| Crystal | Space group | System | Method | Remark | Result |
|---|---|---|---|---|---|
| alpha-cristobalite SiO2 (101) surface carrying 4.9 × 10¹⁴ single silanols/cm² | - | band of the umbrella of CH3 bonded to two Al (one mode per cell) at the reacting site after the step O-SiMe3* + Al2Me6 → O-Al2Me5* + SiMe4 (earlier: SiMe3(NMe2) binds at O-H and loses NMe2 as HNMe2), 1.6 nm² cell | rev-vdW-DF2 | not checked against measurements; the product may have lower forms | infrared intensity per cell for polarization perpendicular to the surface 0.4 km/mol |
| amorphous In-Ga-Zn oxide (In:Ga:Zn = 2:3:1) | - | O atom (bonded to 1 In, 1 Ga and 1 Zn at 1.87 to 2.14 Å), defect-free, quenched sample 8 | LAK on r²SCAN geometries | such values missed their lab check; a learned potential made the glass | electric quadrupole coupling constant C_Q of the O-17 nucleus 3.06 MHz |
| the reaction CH3OH* → CH3* + OH* on Ru(10-15) precovered with 5.9 C2H5 per nm² | - | 1.35 nm² cell | harmonic transition-state theory on RPBE//rev-vdW-DF2 | the layer has a lower arrangement that the search missed; the search may have missed a lower arrangement of the layer; the reactant is unbound in this method, so this means little | log10 k_fwd (s⁻¹) at 200 °C -6.0; log10 k_fwd (s⁻¹) at 300 °C -2.7; log10 k_fwd (s⁻¹) at 400 °C -0.4 |
| As vacancy with added S near the Al2O3/As-terminated In0.5Ga0.5As(001) interface | - | 1.1 Å into the In0.5Ga0.5As from interface 1, the upper As-terminated (001) face of In0.5Ga0.5As against Al2O3 | hybrid DFT (HSE06) | one site in one model | net spin moment, q = +1 0.00 μB; shortest bond distance from the S atom, to a neighbouring Al, charge state +1 2.280 Å; IAO partial charge on S (charge state +1) -0.38 e |
| water attack that cleaves the Ti–N bond of the oxidized titanium nitride surface model Ti(OH)3-NHTi(OH)3 in an aqueous medium | - | 3 further explicit waters, in pure water, hydrolysis | PBE0-D3(BJ)/SMD//B3LYP-D4 | this method missed its lab check; the change with temperature is unreliable; the metal has fewer neighbors than in many solids, so may react far more easily than its film; the metal may hold too few waters; ωB97M-V's barriers on metals are below measured ones; forms with a further bridge, which can be much lower, were left out | per-bond log10 TST rate (rate in s⁻¹) in water alone at T = 80 °C 9.8; per-bond log10 TST rate (rate in s⁻¹) in water alone at T = 160 °C 9.6 |
| hexagonal TaB2 | P6/mmm | Sn diffusion via vacancies, on Ta's site, paired with a vacancy of Ta | RPBE on r²SCAN geometries | not checked against measurements | Eb(solute–vacancy), with Eb > 0 for attraction 0.29 eV |
| monoclinic HfO2 | P21/c | S on O's site next to Zr on Hf's site, charge +1, spin 1/2, on the O site with 3 Hf at a mean 2.08 Å, about C1 symmetry, nucleus: O with 3 Hf at 2.08 to 2.14 Å, 2.58 Å from the atom with the most spin | DD-PBE0 on HSE06 geometries | this charge is never the stable one | a_iso(¹⁷O) -5.75 MHz; axial component of the ¹⁷O hyperfine tensor, (A∥ − A_iso)/2 -4.60 MHz; oxygen-17 quadrupole coupling constant (QCC) -1.34 MHz; local spin population from Voronoi analysis 0.027 electrons |
| amorphous In-Zn mixed oxide with a molar In-to-Zn ratio of 2:1 | - | O atom (neighbours Zn at 1.92 Å (which has 4 O), In at 2.07 Å (5 O), In at 2.10 Å (6 O), In at 2.42 Å (6 O); 1.86 Å from the defect) at an O vacancy (charge +2; the missing O was bonded to 3 In and 1 Zn; nearest metals Zn at 1.9 Å, In at 2.3 Å, In at 2.6 Å, In at 2.7 Å and In at 3.2 Å), 1 eV broadening, energy scale calibrated to ZnO's measured peak | r²SCAN with half a core hole | not checked against measurements; a learned potential made the glass | absolute height of the 1st of 3 peaks in the oxygen K-edge absorption spectrum 1.28 Mb; O K-edge XAS intensity at the top of peak 2 of 3 (as a cross section) 0.79 Mb; O K-edge absorption cross section at the 3rd of 3 peaks 0.50 Mb |